Calculated properties

Ga4 Li1 Ru1 (P4/mmm) was studied in DFT (LDA), where its D(E) averaged from about 0.4 eV below to about 0.4 eV above EF equals 0.365 states/eV per atom.
Within DFT (LDA), a neutral missing Al atom (site 2 of 2) in Al2 Bi1 O6 Sc1 (R3) (40-atom cell, from the pure elements) (remark: doubtful: it includes the strain energy of another functional's geometry) is found to have a formation energy E_f of 10.93 eV.
Within PBEsol+D3, neutral Hg on the Zn site (site 2 of 2) in Cd1 Hg3 Te6 Zn2 (P1) (24-atom cell, from the pure elements) (remark: doubtful: it includes the strain energy of another functional's geometry) is found to have a formation energy E_f of 0.19 eV.
Within r²SCAN+rVV10, spinel zinc thioaluminate (remark: doubtful: it includes the strain energy of another functional's geometry) is found to have a formation energy from the elements of -1.28 eV/atom.
Within revTPSS, TaOs2Al (Fm-3m) is found to have a D(E) averaged from about 0.4 eV below to about 0.4 eV above EF of 0.069 states/eV per atom.
Within PBE+D3, a (11-20)-oriented surface of ordered Cd0.4Zn0.6S0.6Te0.4 (R3m) (6.1 Å film) (remark: doubtful: it includes the strain energy of another functional's geometry) is found to have a surface energy of 0.39 J m-2.
Within DFT (PBEsol), Se substituting for N (site 2 of 8) in Si3Ge3N8 (Pm) (6.25% Se) is found to have a net magnetic moment of the simulation cell (spin only) of 1 μB and a maximum atom-resolved spin moment of 0.136 μB.
A (0001)-oriented surface of Al2 Li3 (R-3m) (14.0 Å film) was studied in DFT (PBEsol), where its surface energy equals 2.01 J m-2.
Within r²SCAN+D3(BJ), HfZrTiS6 (R3) is found to have an average electron effective mass of 0.70 m_0.
Ca3 N1 Si1 (Pm-3m) was studied in DFT (PBEsol), where its volume equals 21.3 A^3/atom.
Within DFT (PBE), a (1 1 0)-oriented surface of C3 Ta1 Ti1 V1 (I4mm) (8.6 Å film) is found to have a D(E) averaged from about 0.2 eV below to about 0.2 eV above EF of 0.353 states/eV per atom.
Within PET-OMAD-S (machine-learned potential), C1 N2 Nb1 Ta2 (Amm2) is found to have a volume of 11.5 A^3/atom.